Calculated properties

Compound; System; Functional; Remark; C_Q (e²qQ/h) of ¹⁷O [MHz]; Electric-field-gradient (EFG) asymmetry η
amorphous oxide of In and Zn in the atomic ratio 2:1; "O atom (of a hydroxyl; neighbours In at 2.18 Å (which has 5 O), In at 2.22 Å (4 O), In at 2.59 Å (6 O); H at 0.991 Å; 0.99 Å from the defect) at an O vacancy holding two H (charge +2; as one H on metal and a hydroxyl; the missing O was bonded to 4 In; nearest metals In at 1.9 Å, In at 2.4 Å, In at 2.5 Å, In at 2.9 Å and Zn at 3.5 Å)"; HSE06 on r2SCAN geometries; "such values missed their lab check; a learned potential made the glass"; -4.13; 0.87